Calculated properties

HISS predicts that a Si dangling bond backed by two Si and one Ge near the SiO₂/Si₀.₇₅Ge₀.₂₅(110) interface, with the Si₀.₇₅Ge₀.₂₅ strained to Si (Si₀.₇₅Ge₀.₂₅ side of interface 2, d = 0.9 Å) (remark: one site in one model; the same calculation in HSE06 failed its lab check on Si and SiC) has an ε(+1/0) − E_VBM, Si₀.₇₅Ge₀.₂₅ of 0.03 eV.
TASK gives a Si vacancy near the interface of HfO2/SiO2 on Si0.75Ge0.25(001) strained to Si (1.7 Å into the Si0.75Ge0.25 from interface 1, the upper (001) face of Si0.75Ge0.25 against SiO2, at a site bonded to 1 Ge + 3 Si) (remark: one site in one model; a metastable level in HSE06; a nearby site is lower; a lower state of another sort isn't counted; includes a wider rearrangement of the stack; not converged with the cell's size; the same calculation in HSE06 missed its lab check) an ε(-1/-2) − E_VBM, Si₀.₇₅Ge₀.₂₅ of 0.82 eV.